Simulation summary

## β-Si3N4(0001) with 6.0 NH2 and 6.0 NH per nm², etch step (*N)SiF3 + HF(g) + HF(g) → *NH + HF(g) + SiF4(g) (HF breaking the last Si-N back bond, with a second HF as the proton's relay; once the site has reacted with 2 HF; the site also has a dative bond), 1.50 nm² cell
RPBE//r2SCAN+rVV10 results
remark: not checked against measurements; the reference surface relaxed to a lower form
reaction energy (from the separated reactants to the separated products): -1.24 eV
reaction energy (from the separated reactants to the adsorbed products, before desorption): -1.46 eV
desorption energy of both gaseous products: 0.21 eV

## MgO (Fm-3m), Hf on Mg's site, charge 0, spin 1, about C2h symmetry, nucleus: Mg with 6 O at 2.10 to 2.18 Å, 2.95 Å from the atom with the most spin, mean of 2 alike
HSE results
quadrupole coupling eQVzz/h of ²⁵Mg: -2.46 MHz
field-gradient asymmetry η: 0.29
net spin on the atom (in its Voronoi cell): 0.044 electrons
net s spin on the atom (in its PAW sphere): 0.002 electrons
net p spin on the atom (in its PAW sphere): 0.002 electrons
net d spin on the atom (in its PAW sphere): 0.003 electrons

## diamond-cubic Ge (Fd-3m), vacancy of Ge next to interstitial Li, net spin 2 μB at charge -1 and 1 μB at charge -2
r²SCAN results
remark: the spin is unsure; depends on the cell's size; the carrier changes its orbital on the way; less sure for a partly filled level; from an extrapolated curve; such barriers missed their lab check, and real ones can be far lower
classical capture barrier from the configuration-coordinate curves (electron capture at charge -1): 0.17 eV

## non-crystalline GeSe₂, reaction Se-Se + HCl → Se-Cl + H-Se of one molecule with one Se-Se bond, at one 2.34 Å bond picked for a low transition state and for a low product, with the attacked Se bonded to 1 Se and 1 Ge, and the leaving Se to 1 Se and 1 Ge at an angle of 101° to the bond
r2SCAN on r2SCAN+rVV10 geometries results
remark: not checked against measurements; a learned potential made the glass; counted from a lower form of the glass
energy of the molecule beside the bond before it reacts (relative to the free gas and the empty glass): -0.18 eV

## F-decorated V_S near the interface between amorphous HfO₂ and monolayer MoS₂, 1.5 Å into the monolayer MoS2 from interface 1
HISS results
remark: one site in one model; not checked against measurements
binding energy (positive if bound) relative to a free F atom (charge +1 before and after): 5.40 eV
binding energy (positive if bound) relative to a free F atom (charge 0 before and after): 4.45 eV
binding energy (positive if bound) relative to a free F atom (charge -2 before and after): 3.17 eV
binding energy (positive if bound) relative to a free F atom (Fermi level at the VBM of monolayer MoS2): 5.40 eV
binding energy (positive if bound) relative to a free F atom (Fermi level at mid-gap of monolayer MoS2): 4.55 eV
binding energy (positive if bound) relative to a free F atom (Fermi level at the CBM of monolayer MoS2): 3.28 eV

## wurtzite-phase Al₀.₈₆Sc₀.₁₄N (0001) layer between two grounded N-terminated NbN (111) contacts, 8 cation planes thick, ordered alloy with zigzag chains of the rarer cation, rock-salt NbN strained to fit the film, single domain
TASK on r2SCAN+rVV10 geometries results
remark: not checked against measurements; an electrode reconstructed; an interface reacted
out-of-plane electric field in the film (negative if it opposes the polarization): -3.3 MV/cm

## gaseous RuHCl2I(CO)2
ωB97M-V//ωB97X-D3(BJ) results
energy of the triplet relative to the singlet: 24.3 kJ/mol

## hydrogenated amorphous silicon carbide (a-SiC:H, 42 at.% H, Si₄₀C₄₄H₆₀ cell), reaction Si-H + HBr → Si-Br + H2 of one molecule with one Si-H bond, at one 1.48 Å bond picked as typical, with the attacked Si bonded to 1 H, 1 C and 2 Si, and the leaving H to 1 Si, at the transition state
r2SCAN+rVV10 results
remark: the glass is a bond-switching model; the highest of 2 saddles; a higher saddle may lie on the way
Bader charge of the attacked Si: 0.56 e
Bader charge of the leaving H: 0.05 e
Bader charge of the molecule's Br: -0.57 e
Bader charge of the transferred H: -0.09 e

## the reaction Ir(acac)(CO)2* → Ir(CH3C(O)CHC(CH2)O)(CO)2* + H* on Ir(100), acac: acetylacetonate
optB88-vdW//rev-vdW-DF2 results
remark: this method puts whole depositions too far uphill
reaction energy (each species adsorbed separately): -0.74 eV

## B diffusion along the Σ19 (116)[1-10] symmetric tilt grain boundary in bcc Mo
r²SCAN results
remark: this method missed its lab check; may depend on the cell's width
activation energy including any defect formation (along [33-1]): 3.30 eV
activation energy in the easiest direction minus the bulk's: 0.09 eV
activation energy in the easiest direction minus the bulk's, plus the segregation energy: -3.32 eV

## rutile (TiO₂), Cr_Ti, charge -1, spin 3/2, about D2h symmetry, nucleus: Ti with 6 O at 1.89 to 2.00 Å, 2.91 Å from the atom with the most spin, mean of 2 alike
r2SCAN on HSE06 geometries results
remark: not checked against measurements
quadrupole coupling eQVzz/h of ⁴⁷Ti: -17.4 MHz

## TiN(100) with each replaced N exchanged for 2 O, 8.4 per nm², starting from the bare surface, recoil ejection of O from the surface, kick along the outward normal to the O atom, which has 3 O-Ti bonds to the surface and lies 0.21 Å below the highest atom, 0.71 nm² cell at 0 K
r2SCAN molecular dynamics results
remark: not checked against measurements
outward kinetic energy left to the O once it has escaped (estimated after a recoil of 11.51 eV): 0.42 eV
outward kinetic energy left to the O once it has escaped (estimated after a recoil of 13.14 eV): 2.40 eV

## InGaZnO₄ (amorphous, quench rate = 3 K/ps), Zn atom (bonded to 5 O; 3.79 Å from the defect) at an O vacancy (charge +2; the missing O was bonded to 2 In, 1 Ga and 1 Zn; nearest metals Zn at 2.3 Å, Ga at 2.3 Å, In at 2.4 Å, In at 2.4 Å and Zn at 3.7 Å)
r²SCAN results
remark: such values missed their lab check; a learned potential made the glass
quadrupole coupling C_Q of ⁶⁷Zn: -34.3 MHz
field-gradient asymmetry η: 0.74

## 2H-WSe₂ (P63/mmc) containing 2.0×10²¹ cm⁻³ substitutional O_Se defects (6.25% of Se sites), bulk layered crystal, periodic array of neutral dopants, at the undoped r2SCAN+rVV10 lattice
r2SCAN+rVV10 results
remark: not checked against measurements
mean linear lattice strain if the cell were freed: -0.646 %
lattice strain along c if the cell were freed: 0.255 %
lattice strain perpendicular to c if the cell were freed: -1.096 %
linear lattice strain per dopant density: -3.20 Å³
computed change in the band gap from the dopants' lattice strain alone: 0.023 eV

## the reaction Si3H8* → SiH3SiH2* + SiH3* on Si-terminated PtSi(011) (axes b < a < c) precovered with 5.1 F per nm², 1.58 nm² cell
optB88-vdW//rev-vdW-DF2 results
remark: the same calculation in rev-vdW-DF2 missed its lab check on clean surfaces' barriers; it may split as it lands; the barrier may be too high, as the path starts above the reactants' lowest state; the surface itself rearranges; the layer rearranges into a higher form than its reference, and a lower one may exist
activation barrier from the adsorbed reactant: 3.34 eV

## reactant complex of the gas-phase oxidative addition Ir(Me-amd)(CO) + CH3CH2I → Ir(Me-amd)(C2H5)I(CO), singlet; Me-amd: N,N'-dimethylacetamidinate
PBE0-D3(BJ)//ωB97X-D3(BJ) results
remark: not checked against measurements
enthalpy at 298 K relative to the separated reactants: -142.3 kJ/mol